{"formula": "rhodium silicide RhSi", "sg": "P2_13", "case": "point defect Va_Rh", "xc": "PBEsol + transition-state theory with r²SCAN vibrations", "remark": "the same calculation in r2SCAN missed its lab check on diffusion in compounds", "log10 of the defect's own diffusion coefficient in cm²/s at 300 °C": -25.4}
{"formula": "gas-phase ion-pair formation e⁻ + Ni(iPr-amd) → Ni⁻ + iPr-amd⁺ (rearranged) + e⁻", "case": "iPr-amd: N,N'-diisopropylacetamidinato", "xc": "r²SCAN-D4//ωB97X-D3(BJ)", "remark": "not checked against measurements", "thermochemical threshold energy at 0 K [eV]": 7.92}
{"formula": "near-interface O vacancy in HfO2/SiO2/strained Si0.5Ge0.5(001) (in-plane lattice constant of Si)", "case": "0.1 Å into the amorphous SiO2 from interface 1, the upper (001) face of Si0.5Ge0.5 against SiO2, at a site bonded to 2 Si, Fermi level at the VBM of Si0.5Ge0.5, against O2 molecules", "xc": "HSE06", "remark": "one site in one model; not checked against measurements", "formation energy (charge 0) [eV]": 4.46, "formation energy (charge -1) [eV]": 7.20}
{"formula": "c-In2O3", "case": "point defect Mg_In, charge +1, spin 1, on the In site with 6 O at a mean 2.19 Å, about C1 symmetry, nucleus: In with 5 O at 2.08 to 2.20 Å, 2.53 Å from the atom with the most spin", "xc": "r²SCAN on HSE06 geometries", "remark": "a lower, rearranged state exists; the isotropic part lacks core polarization", "isotropic ¹¹⁵In hyperfine coupling a [MHz]": -125, "axial ¹¹⁵In hyperfine coupling b (A∥ = a + 2b) [MHz]": 1.06}
{"formula": "process PbF(g) + e⁻ → Pb(g) + F⁺(g) + 2e⁻", "xc": "CCSD(T)//ωB97X-D3(BJ)", "remark": "not checked against measurements; an atom's spin-orbit lowering may be too small", "thermochemical threshold energy at 0 K [eV]": 21.44}
{"formula": "free-standing (001) slab of polar orthorhombic (Pca21) Hf0.5Zr0.5O2 with 6 cation layers", "case": "polar axis c, Hf and Zr in alternate planes, with 1 × (O replaced by N on the positive face and O replaced by F on the negative face) per 26 Å² cell", "xc": "HSE06 on r²SCAN+rVV10 geometries", "remark": "this method missed its lab check; the k-mesh can miss a band edge", "ionisation energy (from the bulk band edge, polarization's positive face) [eV]": 8.91, "ionisation energy (from the bulk band edge, polarization's negative face) [eV]": 8.35}
{"formula": "adsorbate-free Si(001)-2×1 with SB steps in the rebonded configuration", "case": "reaction SiH3Cl(g) → SiH2Cl* + H* (dissociative adsorption) at two neighbouring rebonded atoms at a step's foot (bare Si and bare Si), 4.73 nm² cell", "xc": "transition-state theory on HSE06-D3(BJ)//r²SCAN+rVV10", "remark": "r2SCAN+rVV10 missed its lab check on barriers; the steps were kept buckled, though a level form with spins is lower in some methods", "log10 of the rate of crossing the barrier in s⁻¹ (from the gas at 1 Torr, per free site, 600 °C)": 4.7, "log10 of the rate of crossing the barrier in s⁻¹ (from the gas at 1 Torr, per free site, 800 °C)": 4.2, "log10 of the rate of crossing the barrier in s⁻¹ (from the gas at 1 Torr, per free site, 1000 °C)": 4.0, "log10 of the rate constant of crossing the barrier in s⁻¹ (from the adsorbed state, 400 °C)": 11.2, "log10 of the rate constant of crossing the barrier in s⁻¹ (from the adsorbed state, 600 °C)": 11.4, "log10 of the rate constant of crossing the barrier in s⁻¹ (from the adsorbed state, 800 °C)": 11.4}
{"formula": "the reaction CF2O* → CF2* + O* on Cu(111)", "xc": "rev-vdW-DF2", "remark": "this method missed its lab check", "activation barrier from the adsorbed reactant [eV]": 1.52, "energy of the transition state relative to the gas-phase reactant [eV]": 1.35}
{"formula": "platinum film strained to the in-plane lattice constant of bare cubic TaN(100)", "xc": "r²SCAN+rVV10", "remark": "this method missed its lab check on wetting; includes a change of the substrate itself; a soft, vacancy-free slab, unlike the real crystal; the slab's layers can slide, which moves energies by 0.2 eV", "energy per atom to add monolayer 3 from the unstrained bulk metal [eV]": -0.04}
{"formula": "amorphous Si3N4 with 4.3×10¹⁴ cm⁻² NH2 and 4.3×10¹⁴ cm⁻² NH", "case": "reaction N-H* + B2H6 → N-B2H5* + H2, 1.16 nm² cell, gas at 10 Pa", "xc": "transition-state theory on optB88-vdW//r²SCAN+rVV10", "remark": "r2SCAN+rVV10 missed its lab check on sticking probabilities; a higher saddle may lie on the way; its edge-sharing tetrahedra may be unusually reactive; one patch of a glass that a learned potential made; other bonds change too; the saddle may be that of another motion; the slab has a lower form; with estimated vibrations", "log10 of the rate constant of the reaction from the adsorbed state in s⁻¹ (250 °C)": -6.1}
{"formula": "the reaction SiBrCl2* → SiBrCl* + Cl* on Si/Ti-terminated C54-TiSi2(131) (axes a < b < c)", "xc": "optB88-vdW//rev-vdW-DF2", "remark": "the same calculation in rev-vdW-DF2 missed its lab check", "activation barrier from the adsorbed reactant [eV]": 0.16}
{"formula": "the gas-phase reaction MoCl4(PMe3)2 + H2 → MoHCl3(PMe3)2 + HCl", "xc": "transition-state theory on PBE0-D3(BJ)", "remark": "not checked against measurements; oxidative addition wasn't searched", "log10 of the rate per molecule in s⁻¹ under 100 Pa of the co-reactant (200 °C)": -7.9, "log10 of the rate per molecule in s⁻¹ under 100 Pa of the co-reactant (300 °C)": -5.9, "log10 of the rate per molecule in s⁻¹ under 100 Pa of the co-reactant (400 °C)": -4.4}